First-principles data

Cu2CdSnS4 (I-4) by r2SCAN+rVV10 => shear modulus 25 GPa, Young's modulus 68 GPa
Ga$_4$TeSe$_3$ (P6$_3$mc) by DFT-r2SCAN => energy of the cheapest swap of two unlike atoms 2.48 eV
BeAlH5 (P21) by DFT-r2SCAN => shear modulus 31 GPa, Young's modulus 70 GPa
Zn$_2$GeSe$_4$ (I-42m) by DFT-r2SCAN => volume 24.5 Å³ per atom
MnFeGa (P6$_3$/mmc), (0001)-oriented surface by DFT-r2SCAN (remark: perhaps lowered by a distortion) => surface energy 1.63 J/m²
Mo$_3$Se$_3$Br (R-3) by DFT-r2SCAN (remark: the magnetic order is undecided) => largest atomic moment 0.16 μB, magnetisation 0.00 T, size of the spin polarisation at Fermi level 0.00 %, lead of parallel spins over the best other order -1 meV per magnetic atom
BaY$_2$NiO$_5$ (Immm) by r2SCAN+U => formation energy -3.13 eV per atom
CaGa$_4$O$_7$ (C2/c), (31-1)-oriented surface by DFT-r2SCAN => surface energy 1.12 J/m²
NaTmTe2 (R-3m) by r2SCAN+rVV10 => formation energy -1.54 eV per atom
LuNi$_2$Si$_3$ (I4/mmm) by DFT-r2SCAN => volume 14.5 Å³ per atom
LiTi$_2$Ir$_3$ (P-3m1), (20-21)-oriented surface by DFT-r2SCAN => work function 3.58 eV
NiIrSi (Pnma), (210)-oriented surface by the study of adsorption in HSE06+D4 (starting from r2SCAN's structures) => adsorption energy of CO by HSE06+D4 -2.428 eV
Hf5Ir3 (P6122), neutral Ir vacancy, Ir-rich by DFT-r2SCAN => formation energy 3.96 eV
CaVSi$_2$O$_6$ (C2/c), neutral O vacancy defect (Va$_{O}$), under oxygen-rich conditions by r2SCAN+U => formation energy 5.97 eV
Sc2Fe3Ru (P63/mmc) by DFT-r2SCAN => magnetic moment 1.04 μB per atom
Fe$_8$Al (R-3) by DFT-r2SCAN => formation energy -0.09 eV per atom